[RPBE] cobalt monosilicide (CoSi) in P2_13 (remark: not checked against measurements): E_f(Schottky) per formula unit, defects at infinite separation = 2.68 eV, antisite defect pair formation energy in the dilute limit, without binding energy = 4.82 eV, Co Frenkel defect formation energy per pair, non-interacting limit = 5.20 eV, Si Frenkel defect formation energy per pair, non-interacting limit = 7.88 eV
[DFT-PBEsol] nickel disilicide (NiSi2) in Fm-3m (remark: not checked against measurements; which defect holds an off-stoichiometry is unsure): E_f(Schottky) per formula unit, defects at infinite separation = 2.36 eV, antisite defect pair formation energy in the dilute limit, without binding energy = 2.01 eV, Ni Frenkel defect formation energy per pair, non-interacting limit = 3.06 eV, Si Frenkel defect formation energy per pair, non-interacting limit = 4.40 eV
[DFT-r2SCAN] rhodium aluminide (RhAl) in Pm-3m (remark: not checked against measurements): E_f(Schottky) per formula unit, defects at infinite separation = 1.69 eV, antisite defect pair formation energy in the dilute limit, without binding energy = 5.61 eV, Rh Frenkel defect formation energy per pair, non-interacting limit = 8.28 eV, Al Frenkel defect formation energy per pair, non-interacting limit = 8.79 eV
[RPBE] OsAl in Pm-3m (remark: not checked against measurements; uses lower magnetic states in which it wasn't relaxed): E_f(Schottky) per formula unit, defects at infinite separation = 4.51 eV, antisite defect pair formation energy in the dilute limit, without binding energy = 2.05 eV, Os Frenkel defect formation energy per pair, non-interacting limit = 7.10 eV, Al Frenkel defect formation energy per pair, non-interacting limit = 8.69 eV
[DFT-r2SCAN] dinickel silicide (Ni2Si) in Pnma (remark: not checked against measurements): E_f(Schottky) per formula unit, defects at infinite separation = 2.71 eV, antisite defect pair formation energy in the dilute limit, without binding energy = 3.34 eV, Ni Frenkel defect formation energy per pair, non-interacting limit = 4.20 eV, Si Frenkel defect formation energy per pair, non-interacting limit = 5.79 eV
[RPBE] rhodium silicide (RhSi) in P2_13 (remark: not checked against measurements): E_f(Schottky) per formula unit, defects at infinite separation = 2.04 eV, antisite defect pair formation energy in the dilute limit, without binding energy = 5.26 eV, Rh Frenkel defect formation energy per pair, non-interacting limit = 4.76 eV, Si Frenkel defect formation energy per pair, non-interacting limit = 6.08 eV
[RPBE] platinum dialuminide (PtAl2) in Fm-3m (remark: not checked against measurements): E_f(Schottky) per formula unit, defects at infinite separation = 5.19 eV, antisite defect pair formation energy in the dilute limit, without binding energy = 3.60 eV, Pt Frenkel defect formation energy per pair, non-interacting limit = 2.18 eV, Al Frenkel defect formation energy per pair, non-interacting limit = 2.36 eV
[DFT-PBEsol] palladium silicide (Pd2Si) in P-62m (remark: not checked against measurements; the crystal distorts easily, so it may depend on the cell): E_f(Schottky) per formula unit, defects at infinite separation = 3.97 eV, antisite defect pair formation energy in the dilute limit, without binding energy = 3.86 eV, Pd Frenkel defect formation energy per pair, non-interacting limit = 1.99 eV